PBEsol predicts that ScSr2SbO6 [R-3] has a volume per atom of 13 A^3/atom. PBEsol predicts that intermetallic Y2Rh4Al3Ga [Amm2] has a volume per atom of 17 A^3/atom. PET-OMat-S (machine-learned potential) predicts that intermetallic Hf2RuCu [P4/mmm] has a volume per atom of 17 A^3/atom. PET-OMAD-S (machine-learned potential) gives Al5GaN4P2 [P3m1] a volume per atom of 13 A^3/atom. r2SCAN predicts that intermetallic ZrNi6Al [P4/mmm] has a volume per atom of 12 A^3/atom. rVV10 gives PtSnS2Se2 [P3m1] a volume per atom of 23 A^3/atom. PBEsol predicts that RbK2ReO4 [I-4] has a volume per atom of 19 A^3/atom. rVV10 gives LuHAt2 [P63/mmc] (at 1 gigapascals) a volume per atom of 27 A^3/atom.